Calculated properties

* bulk GaN (P63mc) in which hafnium occupies 2.78% of the gallium positions (impurity density 1.2×10²¹ cm⁻³), periodic dopants in charge state q = 0, undoped lattice parameters from r2SCAN, w/o SOC: LAK on r2SCAN geometries (remark: the same calculation in HSE06 missed its lab check) Fermi level above the valence band edge 4.026 eV, rise of the absorption edge 1.510 eV, optical effective mass of the electrons 0.467 m_e, unscreened plasma energy 1.90 eV
* GaSb (F-43m) with Se on 6.25% of the Sb sites (1.1×10²¹ cm⁻³), periodic array of neutral dopants, at the undoped r2SCAN+rVV10 lattice, no spin-orbit coupling: r2SCAN (remark: the same calculation in HSE06 missed its lab check; the Fermi level is uncertain; the sampled k-points may miss some valleys) Fermi level above the valence band edge 1.082 eV, rise of the absorption edge 0.631 eV
* GaP (F-43m) with Sn on 3.12% of the Ga sites (7.7×10²⁰ cm⁻³), periodic array of neutral dopants, at the undoped r2SCAN lattice, no spin-orbit coupling: LAK on r2SCAN geometries (remark: the same calculation in HSE06 missed its lab check; the sampled k-points may miss some valleys) Fermi level above the valence band edge 2.410 eV, optical effective mass of the electrons 0.467 m_e, unscreened plasma energy 1.51 eV
* cubic SrTiO3 (Pm-3m) doped with F on 1.23% of the O sites (6.2×10²⁰ cm⁻³), periodic dopants in charge state q = 0, undoped lattice parameters from r2SCAN, w/o SOC: r2SCAN (remark: the same calculation in HSE06 missed its lab check; forms that distort the whole host were lower) Fermi level above the valence band edge 2.468 eV, optical effective mass of the electrons 0.737 m_e, unscreened plasma energy 1.08 eV
* Nb-doped MgZnO2 (Pmc2₁), 12.5% Nb_Mg, 2.6×10²¹ cm⁻³, atomically ordered alloy, neutral dopants on a regular lattice, r2SCAN cell of the dopant-free crystal, SOC off: HSE06 on r2SCAN geometries (remark: this method missed its lab check) Fermi level above the valence band edge 5.292 eV, rise of the absorption edge 1.464 eV, optical effective mass of the electrons 0.563 m_e, unscreened plasma energy 2.55 eV
* Ta_Ti-doped TiO2 anatase (I41/amd) at 3.12% Ti-site occupancy (9.1×10^20 cm^-3), periodic dopants in charge state q = 0, undoped lattice parameters from r2SCAN, w/o SOC: r2SCAN (remark: the same calculation in HSE06 missed its lab check) Fermi level above the valence band edge 2.934 eV, optical effective mass of the electrons 0.879 m_e, unscreened plasma energy 1.20 eV
* cubic ZnS (F-43m) containing 1.6×10²¹ cm⁻³ substitutional Cl on S sites (6.25% site fraction), periodic dopants in charge state q = 0, undoped lattice parameters from r2SCAN, w/o SOC: r2SCAN (remark: the same calculation in HSE06 missed its lab check; the sampled k-points may miss some valleys) Fermi level above the valence band edge 3.799 eV, rise of the absorption edge 1.240 eV, optical effective mass of the electrons 0.498 m_e, unscreened plasma energy 2.10 eV
* Ce-doped MgZnO2 (Pmc2₁) with 3.12% of the Mg sites replaced by Ce (6.6×10²⁰ cm⁻³), atomically ordered alloy, neutral dopants on a regular lattice, r2SCAN cell of the dopant-free crystal, SOC off: r2SCAN (remark: the same calculation in HSE06 missed its lab check) Fermi level above the valence band edge 3.387 eV, rise of the absorption edge 0.735 eV, optical effective mass of the electrons 0.455 m_e, unscreened plasma energy 1.42 eV